DFT (r2SCAN) run on SrGa4 (I4/mmm) finished: K_0 = 58 GPa
DFT (r2SCAN) run on HfOS (P213) finished: K_0 = 151 GPa
DFT (r2SCAN) run on BaGa2InZn (No. 44) finished: K_0 = 50 GPa
DFT (r2SCAN) run on Cu2Li2O9S2 (No. 77) finished: K_0 = 41 GPa
DFT (r2SCAN) run on C3Hf2Sc2 (No. 12) finished: K_0 = 153 GPa
DFT (r2SCAN) run on GaRu2Sb (No. 225) finished: K_0 = 209 GPa
DFT (r2SCAN) run on Y12Ni6Sn (Im-3) finished: K_0 = 60 GPa
r²SCAN+rVV10 run on BaCu (No. 166) finished: K_0 = 19 GPa
DFT (r2SCAN) run on CuPF6 (Fm-3m) finished: K_0 = 43 GPa
r²SCAN+rVV10 run on Tl6SeI4 (thallium selenoiodide) (No. 128) finished: K_0 = 16 GPa
DFT (r2SCAN) run on ScSi2 (scandium disilicide) (No. 63) finished: K_0 = 94 GPa
DFT (r2SCAN) run on Y4Ag3In2 (C2/m) finished: K_0 = 64 GPa
DFT (r2SCAN) run on La2Rh4CuGa3 (P-4m2) finished: K_0 = 126 GPa
r²SCAN+rVV10 run on Tl4O3 (P21/m) finished: K_0 = 32 GPa
DFT (r2SCAN) run on AgCuSe (copper silver selenide) (No. 12) finished: K_0 = 32 GPa
DFT (r2SCAN) run on AsGeSc4Te2 (No. 10) finished: K_0 = 76 GPa
DFT (r2SCAN) run on La3Co2Sn3 (C2/m) finished: K_0 = 63 GPa
DFT (r2SCAN) run on PdPt5P (P4/mmm) finished: K_0 = 237 GPa
DFT (r2SCAN) run on Lu5In3O (I4/mcm) finished: K_0 = 71 GPa
DFT (r2SCAN) run on Fe4Hf2ScSi4 (No. 12) finished: K_0 = 146 GPa
DFT (r2SCAN) run on BaCa2O3 (No. 164) finished: K_0 = 98 GPa
DFT (r2SCAN) run on NbGe2 (niobium digermanide) (No. 70) finished: K_0 = 147 GPa
r²SCAN+rVV10 run on antifluorite sodium polonide finished: K_0 = 19 GPa
DFT (r2SCAN) run on ScSn (No. 63) finished: K_0 = 76 GPa